According to r2SCAN, wurtzite Al0.75Sc0.25N with La on 8.33% of the cation sites ((0001) film at +3% biaxial strain, one quasi-random Al32Sc12La4N48 cell, uniform polarization reversal through the layered hexagonal structure) (remark: not checked against measurements) has a ferroelectric switching barrier of 184.5 meV per formula unit, a total energy change on polarization reversal with the dopant configuration frozen of 24.6 meV per formula unit and a P$_s$ = ΔP/2 along the c axis of 93.6 μC/cm².